Simulation summary

| Compound | Space group | Case | Method | Remark | Result |
|---|---|---|---|---|---|
| orthorhombic V4NiGa | Cmmm, #65 | - | PBEsol | - | near-Fermi-level density of states (DOS, window half-width ≈ 0.2 eV) 1.512 states/eV per atom; direction-averaged Drude plasma frequency 3.090 eV; ρ × λ (directional average) 10.36 10⁻¹⁶ Ω m² |
| hexagonal ZrAuCu | P-6m2, #187 | - | HSE06 | - | near-Fermi-level density of states (DOS, window half-width ≈ 0.2 eV) 0.506 states/eV per atom; mean carrier speed at the Fermi energy 5.092 10⁵ m/s |
| trigonal Cu2Ga3 | P-3m1, #164 | +1.5% uniaxial strain along [0001] | r2SCAN | - | near-Fermi-level density of states (DOS, window half-width ≈ 0.2 eV) 0.346 states/eV per atom; E(ε) − E(0) 1.606 meV atom⁻¹; tension-positive uniaxial stress 1.887 GPa |
| tetragonal Ir2CoNi | I-4m2, #119 | - | HSE06 | doubtful: a missing or small moment may come from starting with too little spin, or none | near-Fermi-level density of states (DOS, window half-width ≈ 0.2 eV) 0.688 states/eV per atom; mean carrier speed at the Fermi energy 4.624 10⁵ m/s |
| orthorhombic Sc2ZrN3 | Immm, #71 | -1% uniaxial strain along [010] | PBEsol | - | near-Fermi-level density of states (DOS, window half-width ≈ 0.2 eV) 0.184 states/eV per atom; E(ε) − E(0) 1.687 meV atom⁻¹; tension-positive uniaxial stress -4.877 GPa |
| tetragonal MgAgAs | P4/nmm, #129 | - | PBEsol | - | near-Fermi-level density of states (DOS, window half-width ≈ 0.2 eV) 0.086 states/eV per atom; isotropic shear modulus μ (Hill approximation) 27.34 GPa; Young's modulus E in the Hill approximation 73.34 GPa; C11 117.6 GPa; C12 41.32 GPa; C13 65.17 GPa |
| Ca2RhCuGa | Imm2 | - | HSE06 | - | near-Fermi-level density of states (DOS, window half-width ≈ 0.2 eV) 0.364 states/eV per atom |
| hexagonal Hf3VN4 | P-6m2, #187 | on the lattice of Hf3NbN4 | r2SCAN-L | - | near-Fermi-level density of states (DOS, window half-width ≈ 0.2 eV) 0.538 states/eV per atom |
| tetragonal CdVPd2 | P4/mmm, #123 | - | mBEEF | - | near-Fermi-level density of states (DOS, window half-width ≈ 0.2 eV) 0.750 states/eV per atom; mean carrier speed at the Fermi energy 3.945 10⁵ m/s |
| trigonal HfTiVN3 | P3m1, #156 | +1.6% biaxial strain in the (0001) plane | MS-PBEl | - | near-Fermi-level density of states (DOS, window half-width ≈ 0.2 eV) 0.506 states/eV per atom; E(ε) − E(0) 6.823 meV atom⁻¹; average in-plane normal stress (+ tensile, − compressive) 6.884 GPa |
| tetragonal HfPtPdZn | I-4m2, #119 | - | r2SCAN | - | near-Fermi-level density of states (DOS, window half-width ≈ 0.2 eV) 0.282 states/eV per atom; mean carrier speed at the Fermi energy 3.093 10⁵ m/s; direction-averaged Drude plasma frequency 2.245 eV; basal-plane Drude plasma energy ħω_p 2.664 eV; c-axis unscreened plasma energy 0.959 eV; ρ × λ (directional average) 44.34 10⁻¹⁶ Ω m² |
| HfGe2 | Cmcm | +1% uniaxial strain along [001] | r2SCAN | - | near-Fermi-level density of states (DOS, window half-width ≈ 0.2 eV) 0.258 states/eV per atom; E(ε) − E(0) 1.031 meV atom⁻¹; tension-positive uniaxial stress 1.880 GPa |